Simulation summary

## polar orthorhombic hafnium dioxide (Pca21, #29), silicon–hydrogen defect pair (Si(Hf)–H(i)), most stable geometry for each charge state
DFT-r2SCAN results
remark: not checked against measurements
transition level (+/−) above E_v: 2.82 eV
pressure coefficient of ε(+1/-1) − E_V: 27 meV/GPa
pressure coefficient of E_C − ε(+1/-1): -16 meV/GPa

## 2H-tungsten diselenide, silicon-on-selenium substitution
r²SCAN+rVV10 with HSE06 band edges results
remark: a charge may not be stable
double acceptor level (−/2−) above E_v: 1.31 eV
double acceptor level (−/2−) below E_c: 0.19 eV

## indium gallium zinc oxide (ZnInGaO4) (R3m, #160), manganese interstitial
DFT-HSE06 results
remark: a lower state may be missing; less sure for a partly filled d or f shell; the host's gap may be too narrow; the guest may have taken a host atom's site; this method missed its lab check
triple donor level (3+/2+) above E_v: 1.57 eV
triple donor level (3+/2+) below E_c: 1.46 eV

## YAG (yttrium aluminum garnet) (Ia-3d, #230), molybdenum-on-yttrium substitution
r²SCAN with HSE06 band edges results
remark: less sure for a partly filled d or f shell; the host's gap may be too narrow
double donor level (2+/+) above E_v: 2.20 eV
double donor level (2+/+) below E_c: 4.05 eV
donor level (+/0) above E_v: 4.03 eV
donor level (+/0) below E_c: 2.22 eV
acceptor level (0/−) above E_v: 5.61 eV
acceptor level (0/−) below E_c: 0.64 eV